Within rev-vdW-DF2, a neutral S-on-Mo antisite (next to 5 S and 1 Se) in Mo5S6Se4 (Cm) (30-atom cell, from the pure elements) (remark: doubtful: it includes the strain energy of another functional's geometry) is found to have an E_f of 5.70 eV. A neutral P monovacancy in Zr₄PN₂ (Cmcm, No. 63) (28-atom supercell, referenced to the pure elements) was studied in r²SCAN+rVV10 (remark: doubtful: it includes the strain energy of another functional's geometry), where its E_f equals 3.49 eV.